Cu2O [Pn-3m, No. 224], hydrogen–hydrogen defect pair (H_i–H_i), charge 0, C1 symmetry, local vibrational mode: the 3rd highest of 6 found about its light atoms by PBEsol at r2SCAN's lattice (remark: the structure may be metastable in r2SCAN; the defect has a further local mode, which wasn't calculated) → vibrational frequency in the harmonic approximation 1218 cm-1
low-density a-InGaZnO4 (ρ = 5.24 g/cm³), Zn atom (neighbours O at 1.85, 1.86 and 1.90 Å; nearest metal Ga at 3.10 Å; 2.3 Å from the defect) at an O vacancy (charge +2; the missing O was bonded to 2 Ga and 1 Zn; nearest metals Zn at 2.3 Å, Ga at 2.5 Å, Ga at 2.7 Å, In at 3.3 Å and Ga at 3.8 Å) by HSE06 ΔSCF on r2SCAN geometries (remark: not checked against measurements; a learned potential made the glass; includes a lasting rearrangement of the glass; without the cell's charged background, about 0.2 eV higher per unit of positive charge) → Zn 2p chemical shift in binding energy, referenced to the average of all Zn sites in the defect-free film 0.57 eV